r²SCAN+rVV10 predicts that Sc3SeS3 (space group I4_132) has a shear modulus of 46 GPa and a Young's modulus of 113 GPa. r²SCAN predicts that Ca4MnO6 (space group R-3c) has a shear modulus of 73 GPa and a Young's modulus of 182 GPa. r²SCAN predicts that RhCuBe2 (space group P4/mmm) has a shear modulus of 100 GPa and a Young's modulus of 255 GPa. r²SCAN+rVV10 predicts that K3BiSe3 (space group P2_13) has a shear modulus of 10 GPa and a Young's modulus of 25 GPa. r²SCAN predicts that Ba2PdO4 (space group I4/mmm) has a shear modulus of 53 GPa. r²SCAN predicts that CaPtZn2 (space group Pnma) has a shear modulus of 23 GPa and a Young's modulus of 64 GPa. r²SCAN gives CuBe4Cd3Sn8P16 (space group I-4) a shear modulus of 37 GPa and a Young's modulus of 95 GPa. r²SCAN predicts that Zr2TiRh3 (space group Immm) has a shear modulus of 64 GPa and a Young's modulus of 171 GPa. r²SCAN gives ScTiP (space group Pnma) a shear modulus of 87 GPa and a Young's modulus of 213 GPa. r²SCAN predicts that DyNi4As2 (space group P4_2/mnm) has a shear modulus of 70 GPa and a Young's modulus of 183 GPa. r²SCAN gives CoCu3Ga6 (space group P3m1) a shear modulus of 58 GPa and a Young's modulus of 148 GPa. r²SCAN gives Mg2CdWO6 (space group P21) a shear modulus of 75 GPa and a Young's modulus of 194 GPa. PBEsol gives CuScS2 (space group P3m1) a shear modulus of 41 GPa and a Young's modulus of 108 GPa. r²SCAN predicts that murdochite-type Mg6MnO8 has a shear modulus of 114 GPa and a Young's modulus of 274 GPa. r²SCAN predicts that CuAl7 (space group Fm-3m) has a shear modulus of 55 GPa and a Young's modulus of 140 GPa. r²SCAN+rVV10 gives Y3Ga5 (space group Pnma) a shear modulus of 42 GPa and a Young's modulus of 107 GPa. r²SCAN+rVV10 predicts that CaNb2Ir2 (space group I4/mmm) has a shear modulus of 55 GPa and a Young's modulus of 148 GPa. r²SCAN gives Sr2ZnSi3 (space group Fmmm) a shear modulus of 48 GPa and a Young's modulus of 115 GPa. r²SCAN predicts that V6O13 (space group C2/m) has a shear modulus of 74 GPa and a Young's modulus of 197 GPa. r²SCAN gives ZrPdAl (space group Amm2) a shear modulus of 79 GPa and a Young's modulus of 200 GPa. r²SCAN+rVV10 gives Na2SnSe3 (space group Cc) a shear modulus of 6 GPa and a Young's modulus of 17 GPa. r²SCAN predicts that Ti63Ga (space group Fmm2) has a shear modulus of 52 GPa and a Young's modulus of 136 GPa. r²SCAN gives Rb3In2Sb3 (space group Cmcm) a shear modulus of 11 GPa and a Young's modulus of 28 GPa. r²SCAN predicts that Nb5Ge (space group Cmmm) has a shear modulus of 49 GPa and a Young's modulus of 135 GPa. r²SCAN gives TiV4W (space group F-43m) a shear modulus of 34 GPa and a Young's modulus of 97 GPa. r²SCAN gives HfZr2N3 (space group P-3m1) a shear modulus of 159 GPa and a Young's modulus of 397 GPa. r²SCAN gives Ni2N (space group Pnnm) a shear modulus of 62 GPa and a Young's modulus of 168 GPa. r²SCAN+rVV10 predicts that La4Ga2O (space group I4/mmm) has a shear modulus of 25 GPa and a Young's modulus of 65 GPa. PBEsol gives stannite-type Cu2CdSnSe4 a shear modulus of 22 GPa and a Young's modulus of 58 GPa. r²SCAN gives Nb3Tc (space group P4/mmm) a shear modulus of 69 GPa and a Young's modulus of 187 GPa. r²SCAN gives IrPt2 (space group P-3m1) a shear modulus of 105 GPa and a Young's modulus of 283 GPa. r²SCAN predicts that HfTi2N (space group Cmmm) has a shear modulus of 102 GPa and a Young's modulus of 252 GPa.